Simulation summary

We ran PBEsol on HSE06 geometries on a fluorine dopant on an oxygen site paired with a nitrogen dopant on an oxygen site in ferroelectric orthorhombic HfO2 (charge +1, spin 1/2, on the O site with 3 Hf at a mean 2.10 Å and the O site with 3 Hf at a mean 2.10 Å, about C1 symmetry, nucleus: O with 4 Hf at 2.12 to 2.24 Å, 2.79 Å from the atom with the most spin) (remark: the electron may be partly the host's own) and found that its isotropic ¹⁷O hyperfine coupling a is -7.37 MHz, its axial ¹⁷O hyperfine coupling b (A∥ = a + 2b) is -4.56 MHz, its quadrupole coupling eQVzz/h of ¹⁷O is -1.54 MHz and its net spin on the atom (in its Voronoi cell) is 0.028 electrons.
When a magnesium dopant on a silicon site paired with a copper interstitial in α-quartz SiO2 (space group P3221) (charge +2, spin 3/2, about C1 symmetry, nucleus: O with 1 Si at 1.62 Å, 1 Mg at 1.91 Å and 1 Cu at 1.92 Å, 3.24 Å from the atom with the most spin) is calculated with r2SCAN on HSE06 geometries (remark: in a test radical the isotropic part was over 25% off the all-electron value), the isotropic ¹⁷O hyperfine coupling a is -18.3 MHz and the axial ¹⁷O hyperfine coupling b (A∥ = a + 2b) is -6.37 MHz.
When a carbon dopant on an aluminum site paired with a chlorine dopant on an oxygen site in alpha-Al2O3 (charge +1, spin 1/2, about C1 symmetry, nucleus: O with 1 C at 1.41 Å and 3 Al at 1.90 to 2.17 Å, 1.41 Å from the atom with the most spin) is calculated with HSE, the isotropic ¹⁷O hyperfine coupling a is -31.3 MHz, the axial ¹⁷O hyperfine coupling b (A∥ = a + 2b) is -11.5 MHz, the quadrupole coupling eQVzz/h of ¹⁷O is -7.88 MHz, the field-gradient asymmetry η is 0.38, the net spin on the atom (in its Voronoi cell) is 0.058 electrons and the net s spin on the atom (in its PAW sphere) is 0.003 electrons.
When a rhodium dopant on a gallium site in monoclinic Ga2O3 (charge +2, spin 1, on the Ga site with 6 O at a mean 2.00 Å, about Cs symmetry, nucleus: O with 3 Ga at 1.93 to 2.18 Å and 1 Rh at 1.94 Å, 1.94 Å from the atom with the most spin) is calculated with HSE, the isotropic ¹⁷O hyperfine coupling a is -2.23 MHz, the axial ¹⁷O hyperfine coupling b (A∥ = a + 2b) is 3.83 MHz, the quadrupole coupling eQVzz/h of ¹⁷O is -4.47 MHz, the field-gradient asymmetry η is 0.63, the net spin on the atom (in its Voronoi cell) is 0.062 electrons and the net s spin on the atom (in its PAW sphere) is 0.001 electrons.
We ran PBEsol on HSE06 geometries on a boron dopant on a silicon site paired with an oxygen-on-nitrogen antisite defect in orthorhombic Si2N2O (space group Cmc21) (charge -1, spin 1/2, about C1 symmetry, nucleus: O with 2 Si at 1.62 to 1.63 Å, part of the defect, 2.8 Å from the atom with the most spin) (remark: this charge is never the stable one) and found that its isotropic ¹⁷O hyperfine coupling a is 0.03 MHz, its axial ¹⁷O hyperfine coupling b (A∥ = a + 2b) is -0.20 MHz, its quadrupole coupling eQVzz/h of ¹⁷O is -4.92 MHz and its net spin on the atom (in its Voronoi cell) is 0.002 electrons.
When a niobium dopant on a zirconium site paired with a vacancy on the oxygen sublattice in baddeleyite (ZrO2) (charge +2, spin 1/2, on the O site with 3 Zr at a mean 2.09 Å, about C1 symmetry, nucleus: O with 1 Nb at 2.12 Å and 3 Zr at 2.16 to 2.30 Å, 2.12 Å from the atom with the most spin) is calculated with HSE, the isotropic ¹⁷O hyperfine coupling a is -10.2 MHz, the axial ¹⁷O hyperfine coupling b (A∥ = a + 2b) is -4.29 MHz, the quadrupole coupling eQVzz/h of ¹⁷O is -0.58 MHz, the field-gradient asymmetry η is 0.42, the net spin on the atom (in its Voronoi cell) is 0.029 electrons and the net s spin on the atom (in its PAW sphere) is 0.001 electrons.
We ran r2SCAN on HSE06 geometries on a tantalum dopant on a hafnium site paired with an yttrium dopant on a hafnium site in HfZrO4 (space group Pc) (polar orthorhombic phase, Hf and Zr in alternate (001) planes, charge +1, spin 1/2, about C1 symmetry, nucleus: O with 2 Hf at 2.12 to 2.21 Å, 1 Zr at 2.28 Å and 1 O at 2.33 Å, with the most spin) (remark: a lower, rearranged state exists; in a test radical the isotropic part was over 25% off the all-electron value) and found that its isotropic ¹⁷O hyperfine coupling a is -76.8 MHz and its axial ¹⁷O hyperfine coupling b (A∥ = a + 2b) is -80.2 MHz.
When a magnesium dopant on a boron site paired with an oxygen dopant on a nitrogen site in hexagonal BN (at the measured lattice, charge -1, spin 1/2, about Cs symmetry, nucleus: O with 2 B at 1.40 to 1.41 Å and 1 Mg at 2.01 Å, part of the defect, 3.48 Å from the atom with the most spin) is calculated with PBEsol on HSE06 geometries, the isotropic ¹⁷O hyperfine coupling a is -29.5 MHz, the axial ¹⁷O hyperfine coupling b (A∥ = a + 2b) is -3.95 MHz, the quadrupole coupling eQVzz/h of ¹⁷O is -5.56 MHz and the net spin on the atom (in its Voronoi cell) is 0.035 electrons.
We ran r2SCAN on HSE06 geometries on Mn on Ti's site in rutile TiO2 (space group P42/mnm) (charge 0, spin 3/2, about D2h symmetry, nucleus: O with 1 Mn at 1.90 Å and 2 Ti at 1.93 to 2.00 Å, 1.9 Å from the atom with the most spin, mean of 4 alike) (remark: in a test radical the isotropic part was over 25% off the all-electron value) and found that its isotropic ¹⁷O hyperfine coupling a is -1.32 MHz and its axial ¹⁷O hyperfine coupling b (A∥ = a + 2b) is 2.81 MHz.
We ran HSE on P on Si's site in ZrSiO4 (space group I41/amd) (charge -2, spin 1/2, about C1 symmetry, nucleus: O with 2 Zr at 1.92 to 2.02 Å, 2.67 Å from the atom with the most spin) (remark: this charge is never the stable one) and found that its isotropic ¹⁷O hyperfine coupling a is -27.0 MHz, its axial ¹⁷O hyperfine coupling b (A∥ = a + 2b) is -2.22 MHz, its quadrupole coupling eQVzz/h of ¹⁷O is 1.30 MHz, its field-gradient asymmetry η is 0.18, its net spin on the atom (in its Voronoi cell) is 0.028 electrons and its net s spin on the atom (in its PAW sphere) is 0.003 electrons.
We ran PBEsol on HSE06 geometries on Al on Si's site next to Al on Si's site in HfSiO4 (space group I41/amd) (charge -1, spin 1/2, about Cs symmetry, nucleus: O with 1 Si at 1.63 Å and 2 Hf at 2.11 to 2.30 Å, 2.79 Å from the atom with the most spin, mean of 2 alike) (remark: this charge is never the stable one) and found that its isotropic ¹⁷O hyperfine coupling a is -2.34 MHz, its axial ¹⁷O hyperfine coupling b (A∥ = a + 2b) is -5.82 MHz, its quadrupole coupling eQVzz/h of ¹⁷O is 2.34 MHz and its net spin on the atom (in its Voronoi cell) is 0.035 electrons.
When a nitrogen dopant on an oxygen site paired with a silicon dopant on a germanium site in rutile GeO2 (charge 0, spin 1/2, about C2v symmetry, nucleus: O with 3 Ge at 1.87 to 1.92 Å, 2.72 Å from the atom with the most spin, mean of 4 alike) is calculated with DD-PBE0 on HSE06 geometries, the isotropic ¹⁷O hyperfine coupling a is -6.02 MHz, the axial ¹⁷O hyperfine coupling b (A∥ = a + 2b) is -3.01 MHz, the quadrupole coupling eQVzz/h of ¹⁷O is 7.86 MHz and the net spin on the atom (in its Voronoi cell) is 0.016 electrons.